Calculated properties

Formula	System	Functional	Remark	NQCC C_Q for ¹⁷O [MHz]
InGaZnO4 in the amorphous state	O atom (bonded to 1 In, 1 Ga and 2 Zn at 1.91 to 2.25 Å), defect-free, quenched sample 4	HSE06 on r²SCAN geometries	such values missed their lab check; a learned potential made the glass	3.54